Calculated properties

[MACE-MPA-0 (machine-learned potential)] FeCo6Ge [P-6m2], Ni substituting for Co (site 1 of 2), 1 in 18: substitution energy E_sub = -0.10 eV
[DFT-r2SCAN] La2AuCu4Sn3 [#21], Cd substitutional on Cu (site 1 of 3), on 1 of 12 sublattice sites: substitution energy E_sub = 0.20 eV
[PET-OMAD-S (machine-learned potential)] Al3AsSb2(100) surface [#119], 6.4 Å thick film: specific surface energy = 0.66 J m-2
[DFT-r2SCAN] SrPdSb [I41md], neutral Sr vacancy, 30-atom cell: density of electronic states g(E) within roughly 0.4 eV on either side of the Fermi level = 0.493 states/eV per atom
[r2SCAN+SOC] Th5Pb4 [#193]: density of electronic states g(E) within roughly 0.4 eV on either side of the Fermi level = 0.772 states/eV per atom
[HSE12] Fe2Pt2PdNi(010) surface [#8], 3.8 Å thick film: density of electronic states g(E) within roughly 0.2 eV on either side of the Fermi level = 0.302 states/eV per atom, spin polarization around the Fermi energy = -21.73 %, maximum atom-resolved spin moment = 3.583 Bohr magnetons
[DFT-HSE06] YFeF6 [#12]: total magnetic moment per atom = 0.62 Bohr magnetons per atom
[DFT-r2SCAN] RuSnSe, (010) film, about 9 Å thick (on the ordered crystal's own axes), with S for the outermost Se: density of electronic states g(E) within roughly 0.2 eV on either side of the Fermi level = 0.569 states/eV per atom